r2SCAN gives the neutral point defect v_As (next to 3 Al and 1 Ga) in GaAl₂As₃ in Cmc2₁ (72-atom simulation cell, with respect to the elemental phases) (remark: doubtful) a defect formation energy of 4.26 eV. r2SCAN+D3(BJ) predicts that a 2D slab of Nb₂Mo₃Se₁₀ in Cm (2 layers thick) has a cleavage energy of 0.50 J/m². optB88-vdW predicts that the (112̄0) surface plane of lutetium sesquitelluride (Lu₂Te₃) in R3̄ (d_slab = 14.6 Å) has an ionization potential of 5.72 eV. PBEsol gives the (100) surface plane of Ti₂NbZn in I4/mmm (d_slab = 3.9 Å) a density of states within about 0.2 eV of the Fermi level of 1.317 states/eV per atom. r2SCAN predicts that ordered Mg₀.₇₅Hg₀.₂₅S in P4̄3m has a lattice constant a of 5.724 Å. r2SCAN gives the (100) surface plane of Au₃Ag₈ in C2/m (d_slab = 13.1 Å) a density of states within about 0.2 eV of the Fermi level of 0.272 states/eV per atom. PBEsol gives Fr₄CuBr₃ in Cmmm a lattice constant a of 10.36 Å, a lattice constant b of 14.61 Å, a lattice constant c of 5.163 Å, a density of 5.077 g/cm³, a mean distance to the nearest neighbour of 3.646 Å and a mean distance from Fr to its 6 nearest neighbours of 3.656 Å. vdW-DF3-opt2 predicts that the (10-10) surface of LaPdPb in P-62m (6.7 Å film) has a work function of 3.24 eV. PET-OMat-S (machine-learned potential) gives the (100) surface plane of CoNi₃Cu₂ in Pmn2₁ (d_slab = 7.4 Å) a surface energy of 2.17 J/m². HSE06 gives Ag2SiS3 in P21/c a calculated band gap of 2.58 eV. rev-vdW-DF2 predicts that the point defect Ta_Zr in ZrNbW₄ in F4̄3m (1 out of 4) has a density of states within about 0.4 eV of the Fermi level of 0.726 states/eV per atom. PBEsol predicts that Ca₄H₆BrCl in C2/m has a longitudinal speed of sound in a polycrystal of 5.624 km/s, a transverse speed of sound in a polycrystal of 3.321 km/s and an elastic Debye temperature of 454.5 K. r2SCAN gives Mg₃Y₃RhPd₂ in P31m a density of states within about 0.4 eV of the Fermi level of 0.675 states/eV per atom. GAM predicts that the point defect Cd_Zn (site 1 of 4) in Zn₆SeTe₅ in Pmm2 (1 out of 12) (remark: doubtful: it includes the strain energy of another functional's geometry) has a substitution energy of -0.01 eV. MACE-MPA-0 (machine-learned potential) predicts that TaTi3Ru4Ni4Pt4 in Immm has a shear modulus (Hill average) of 114.5 GPa, a Young's modulus (Hill average) of 294.6 GPa, a highest zone-centre vibration of the computed cell of 234.1 cm⁻¹, an energy of mixing from TaRuNiPt and TiRuNiPt in the Pmmm structure of -5.328 meV/atom, a Poisson's ratio (Hill average) of 0.287 and a longitudinal speed of sound in a polycrystal of 5.441 km/s. PBEsol predicts that BaMo2O6 in P-31m has a volume of 15.0 Å³ per atom. AM05 gives SrLa₂ in I4/mmm a density of states within about 0.2 eV of the Fermi level of 1.141 states/eV per atom, a mean Fermi velocity of 3.001 10⁵ m/s, a shear modulus (Hill average) of 12.34 GPa, a Young's modulus (Hill average) of 31.27 GPa, an elastic constant C11 of 48.01 GPa and an elastic constant C12 of -1.54 GPa. BEEF-vdW predicts that a neutral Te-on-Pt antisite (site 4 of 4) in Pt2Se3Te in P3m1 (36-atom cell) (remark: doubtful: the average over energy may be far from the value at the Fermi level itself, and can even change the other way) has a density of states within about 0.4 eV of the Fermi level of 0.343 states/eV per atom. r2SCAN predicts that a neutral Pd vacancy in RhPd3 in Pm-3m (32-atom cell, Rh-rich) has a defect formation energy of 1.42 eV. r2SCAN predicts that the point defect Mg_Ga in niobium gallium carbide MAX phase (1 out of 8) has a density of states within about 0.4 eV of the Fermi level of 0.384 states/eV per atom. PBEsol predicts that MgMnRhPt in F4̄3m has a lattice constant a of 6.108 Å, a density of 11.00 g/cm³, a mean distance to the nearest neighbour of 2.645 Å and a shortest distance between two atoms of 2.645 Å. HSE06 predicts that the point defect Se_Te (site 2 of 6) in a sheet of Bi₅SbS₃Te₆ (1 out of 12) (remark: doubtful: it includes the strain energy of another functional's geometry) has a substitution energy of -0.38 eV. rSCAN gives Y₂Ir₆Al₃B in P6̄m2 a density of states within about 0.4 eV of the Fermi level of 0.457 states/eV per atom. PBEsol predicts that the point defect La_Sr in Sr₂AuZn₄Ge₃ in C222 (1 out of 6) has a density of states within about 0.4 eV of the Fermi level of 0.302 states/eV per atom. PET-MAD-S 1.6 (machine-learned potential) gives a neutral Au-on-In antisite (10-fold site) in AuAg4In7 in Amm2 (24-atom cell, from the pure elements) a defect formation energy of -0.08 eV. r2SCAN predicts that a neutral Sb vacancy (site 1 of 4) in InAlAsSb in Cm (32-atom cell) has a mean outward shift of the defect site's first shell of neighbours of -0.303 Å and a largest shift of a host atom of 1.298 Å. r2SCAN+rVV10 predicts that Sc₅Ru₄Ga in P4/mmm has a density of states within about 0.2 eV of the Fermi level of 0.589 states/eV per atom. EAM (force field) gives the (112̄0) surface plane of NiCuAl₂ in R3m (d_slab = 5.5 Å) a surface energy of 1.36 J/m². MACE-MPA-0 (machine-learned potential) predicts that AgCuSb in I4/mmm has an elastic constant C44 of 10.02 GPa, a Poisson's ratio (Hill average) of 0.387, a longitudinal speed of sound in a polycrystal of 3.173 km/s, a transverse speed of sound in a polycrystal of 1.362 km/s and an elastic Debye temperature of 170.8 K. r2SCAN predicts that the (010) surface plane of Pd₅Au in C2/m (d_slab = 4.1 Å) has a calculated band gap of 0.00 eV. LDA gives the (001) surface of KCl3 in P-1 (22.8 Å film) a calculated band gap of 2.23 eV. PBEsol predicts that the point defect Re_Mn (site 2 of 3) in TaMn₅Al₄ in P4/mmm (1 out of 20) has a density of states within about 0.4 eV of the Fermi level of 0.870 states/eV per atom, a spin polarisation near the Fermi level of -60.79 %, a net spin moment of the cell of 28.91 μB and a largest spin moment on one atom of 2.293 μB.